Computed values

ZrIr₇ in #225 / LAK / D(E) averaged from about 0.2 eV below to about 0.2 eV above EF 0.675 states/eV per atom
CdI2-type VTe₂, +3% (0001) biaxial strain / rev-vdW-DF2 / D(E) averaged from about 0.2 eV below to about 0.2 eV above EF 0.873 states/eV per atom / mean magnitude of the group velocity on the Fermi surface 2.017 10⁵ m/s / spin polarization near the Fermi level 61.85 % / largest atomic spin magnetic moment 1.228 μB / Ku -2.259 MJ/m³ / orbital part of the moment on the most strongly magnetic element -0.023 μB
Ru₂Si in #194 / r2SCAN / D(E) averaged from about 0.2 eV below to about 0.2 eV above EF 1.273 states/eV per atom
ordered GaTe₀.₅S₀.₅ in #123 / rSCAN / D(E) averaged from about 0.2 eV below to about 0.2 eV above EF 0.326 states/eV per atom / mean magnitude of the group velocity on the Fermi surface 9.313 10⁵ m/s